Within vdW-DF-cx, CdInGa4 (I-4m2) (remark: doubtful: the cell and its end members may not have kept one structure) is found to have a ΔH_mix relative to InGa2 (Fd-3m) and CdGa2 (Fd-3m) of 2.534 meV atom⁻¹.